wurtzite gallium nitride (P6_3mc, #186), sulfur at the nitrogen position next to a nitrogen vacancy (SN–VN), charge +1, spin 1/2, about C1 symmetry, nucleus: Ga with 3 N at 1.93 to 1.98 Å, 3.09 Å from the atom with the most spin | DD-PBE0 on HSE06 geometries | ⁶⁹Ga quadrupolar coupling constant CQ 33.6 MHz | net unpaired spin inside the atomic Voronoi polyhedron 0.162 electrons
monoclinic gallium oxide, beryllium at the gallium position next to tin at the gallium position (BeGa–SnGa), charge +1, spin 1/2, on the Ga site with 4 O at a mean 1.84 Å and the Ga site with 6 O at a mean 2.00 Å, about Cs symmetry, nucleus: Ga with 4 O at 1.83 to 1.88 Å, 4.39 Å from the atom with the most spin | r²SCAN on HSE06 geometries | ⁶⁹Ga quadrupolar coupling constant CQ 17.3 MHz | net unpaired spin inside the atomic Voronoi polyhedron 0.000 electrons